Crystal; Space group; Theory; Remark; E_f [eV/atom]
tetragonal Hf2Si2SeS; P4mm; SCAN; -; -1.14
ZrSiGe2; R3m; PBEsol; -; 0.28
orthorhombic AlB3N4; Pmm2; SevenNet-0+D3(BJ) (machine-learned potential); -; -0.94
MgCdZnSe3; P3m1; WC; -; -0.80
NaAlZr2O6; P4/mmm; PBE; doubtful: it includes the strain energy of another functional's geometry; -2.36
orthorhombic Sc3Ni4Ge4; Immm; PBE; -; -0.74
Hf3P2S3; P-62m; PBE; doubtful: it includes the strain energy of another functional's geometry; -1.13
HgSiO3; R32; r2SCAN+D3(BJ); doubtful: it includes the strain energy of another functional's geometry; -1.62
orthorhombic LiGaO2; Pna2_1; SevenNet-0 (machine-learned potential); -; -2.06
monoclinic AlGa3PAs3; Pm; PBEsol; -; -0.36
rhombohedral CeY; R-3m; PET-OMat-S (machine-learned potential); -; 0.09
monoclinic Pt5Ni3Ge2Si6; Pm; vdW-DF; doubtful: it includes the strain energy of another functional's geometry; -0.36
tetragonal ReMoO6; P4mm; rSCAN; doubtful: it includes the strain energy of another functional's geometry; -1.89
monoclinic AgBiO2; C2/m; r2SCAN; doubtful: it includes the strain energy of another functional's geometry; -0.85
trigonal SnSi3Ge4; P3m1; PBEsol; doubtful: it includes the strain energy of another functional's geometry; 0.09
orthorhombic MgY2NiAg; Cmmm; optB88-vdW; doubtful: it includes the strain energy of another functional's geometry; -0.41